Computed values

## orthorhombic NiSi<sub>2</sub>P<sub>3</sub> (Imm2)
r²SCAN results
average second-order on-site IFC of Ni atoms: 168 N/m
average second-order on-site IFC of Si atoms: 233 N/m
average second-order on-site IFC of P atoms: 225 N/m

## cubic ordered Cd<sub>0.75</sub>Zn<sub>0.25</sub>S (P-43m)
r²SCAN results
average second-order on-site IFC of Cd atoms: 97 N/m
average second-order on-site IFC of Zn atoms: 97 N/m
average second-order on-site IFC of S atoms: 131 N/m

## monoclinic Ba<sub>2</sub>Ta<sub>6</sub>O<sub>15</sub>(SeO<sub>3</sub>)<sub>2</sub> (C2/m)
r²SCAN results
average second-order on-site IFC of Ba atoms: 82 N/m
average second-order on-site IFC of Ta atoms: 540 N/m
average second-order on-site IFC of Se atoms: 534 N/m
average second-order on-site IFC of O atoms: 234 N/m

## K2Co(HPO3)2·2H2O (C2/m)
r2SCAN+U results
average second-order on-site IFC of K atoms: 43 N/m
average second-order on-site IFC of Co atoms: 183 N/m
average second-order on-site IFC of H atoms: 226 N/m
average second-order on-site IFC of P atoms: 980 N/m
average second-order on-site IFC of O atoms: 385 N/m

## orthorhombic Ba<sub>3</sub>Al<sub>2</sub>Si<sub>2</sub> (Immm)
r²SCAN results
average second-order on-site IFC of Ba atoms: 51 N/m
average second-order on-site IFC of Al atoms: 96 N/m
average second-order on-site IFC of Si atoms: 76 N/m

## La<sub>4</sub>Ga<sub>2</sub>O<sub>9</sub> cuspidine
r²SCAN results
average second-order on-site IFC of La atoms: 188 N/m
average second-order on-site IFC of Ga atoms: 381 N/m
average second-order on-site IFC of O atoms: 169 N/m

## α-SrCr<sub>2</sub>O<sub>4</sub>
r2SCAN+U results
average second-order on-site IFC of Sr atoms: 134 N/m
average second-order on-site IFC of Cr atoms: 363 N/m
average second-order on-site IFC of O atoms: 212 N/m

## Ba(OH)I (Pnma)
r2SCAN+rVV10 results
average second-order on-site IFC of Ba atoms: 92 N/m
average second-order on-site IFC of O atoms: 324 N/m
average second-order on-site IFC of H atoms: 274 N/m
average second-order on-site IFC of I atoms: 34 N/m

## hexagonal LiI
r2SCAN+rVV10 results
average second-order on-site IFC of Li atoms: 33 N/m
average second-order on-site IFC of I atoms: 42 N/m

## SrLaCoFeO6 (Cm)
r2SCAN+U results
average second-order on-site IFC of Sr atoms: 122 N/m
average second-order on-site IFC of La atoms: 142 N/m
average second-order on-site IFC of Co atoms: 416 N/m
average second-order on-site IFC of Fe atoms: 259 N/m
average second-order on-site IFC of O atoms: 146 N/m

## tetragonal ErCrO<sub>4</sub> (I4<sub>1</sub>22)
r2SCAN+U results
average second-order on-site IFC of Er atoms: 207 N/m
average second-order on-site IFC of Cr atoms: 735 N/m
average second-order on-site IFC of O atoms: 236 N/m

## monoclinic Gd<sub>2</sub>Zr<sub>2</sub>O<sub>7</sub> (C2/m)
r²SCAN results
average second-order on-site IFC of Gd atoms: 231 N/m
average second-order on-site IFC of Zr atoms: 459 N/m
average second-order on-site IFC of O atoms: 189 N/m

## olivine-type NaHoGeO<sub>4</sub>
r²SCAN results
average second-order on-site IFC of Na atoms: 62 N/m
average second-order on-site IFC of Ho atoms: 248 N/m
average second-order on-site IFC of Ge atoms: 594 N/m
average second-order on-site IFC of O atoms: 232 N/m

## rhombohedral Mg<sub>8</sub>Mn<sub>3</sub>O<sub>11</sub> (R-3m)
r2SCAN+U results
average second-order on-site IFC of Mg atoms: 180 N/m
average second-order on-site IFC of Mn atoms: 149 N/m
average second-order on-site IFC of O atoms: 177 N/m

## orthorhombic Na<sub>2</sub>BO<sub>2</sub>(OH) (Pnma)
r²SCAN results
average second-order on-site IFC of Na atoms: 58 N/m
average second-order on-site IFC of H atoms: 190 N/m
average second-order on-site IFC of B atoms: 639 N/m
average second-order on-site IFC of O atoms: 348 N/m

## Cu2MgGeTe4 (I-42m)
r2SCAN+rVV10 results
average second-order on-site IFC of Cu atoms: 70 N/m
average second-order on-site IFC of Mg atoms: 78 N/m
average second-order on-site IFC of Ge atoms: 154 N/m
average second-order on-site IFC of Te atoms: 121 N/m

## NiIrSbO6 (P42nm)
r2SCAN+U results
average second-order on-site IFC of Ni atoms: 233 N/m
average second-order on-site IFC of Ir atoms: 715 N/m
average second-order on-site IFC of Sb atoms: 477 N/m
average second-order on-site IFC of O atoms: 257 N/m

## trigonal SrRhRuO<sub>6</sub> (P312)
r²SCAN results
average second-order on-site IFC of Sr atoms: 76 N/m
average second-order on-site IFC of Rh atoms: 553 N/m
average second-order on-site IFC of Ru atoms: 534 N/m
average second-order on-site IFC of O atoms: 198 N/m

## monoclinic IrBiP (P2<sub>1</sub>/c)
r²SCAN results
average second-order on-site IFC of Ir atoms: 273 N/m
average second-order on-site IFC of Bi atoms: 182 N/m
average second-order on-site IFC of P atoms: 221 N/m

## paraguanajuatite (Bi<sub>2</sub>Se<sub>3</sub>)
r2SCAN+rVV10 results
average second-order on-site IFC of Bi atoms: 87 N/m
average second-order on-site IFC of Se atoms: 75 N/m

## trigonal CaMg<sub>5</sub>Bi<sub>4</sub> (P-3m1)
r2SCAN+rVV10 results
average second-order on-site IFC of Ca atoms: 50 N/m
average second-order on-site IFC of Mg atoms: 57 N/m
average second-order on-site IFC of Bi atoms: 83 N/m

## trigonal BaCaAg<sub>2</sub>As<sub>2</sub> (P-3m1)
r2SCAN+rVV10 results
average second-order on-site IFC of Ba atoms: 65 N/m
average second-order on-site IFC of Ca atoms: 61 N/m
average second-order on-site IFC of Ag atoms: 71 N/m
average second-order on-site IFC of As atoms: 96 N/m

## Ba3Ge2B6O16 (P-1)
r²SCAN results
average second-order on-site IFC of Ba atoms: 99 N/m
average second-order on-site IFC of Ge atoms: 623 N/m
average second-order on-site IFC of B atoms: 524 N/m
average second-order on-site IFC of O atoms: 350 N/m

## C4H4BrN2NaO3 (C2/c)
r2SCAN+rVV10 results
average second-order on-site IFC of Na atoms: 50 N/m
average second-order on-site IFC of C atoms: 875 N/m
average second-order on-site IFC of O atoms: 479 N/m
average second-order on-site IFC of N atoms: 796 N/m
average second-order on-site IFC of H atoms: 229 N/m
average second-order on-site IFC of Br atoms: 38 N/m